ordered Ga0.25Al0.75P (space group P-43m), Pd interstitial, ordered alloy
functional: r2SCAN meta-GGA
remark: this charge state isn't settled
shortest Pd–Al bond length, q = +2: 2.53 angstrom